Computed values

Crystal & Symmetry & Case & Theory & Migration barrier (within the (0 0 1) plane) [eV] & Upper bound on the migration barrier (in all three dimensions) [eV] \\
\hline
SiC & P63mc & He migration by the interstitial mechanism, 4H, charge 0 & r2SCAN & 2.15 & 2.29 \\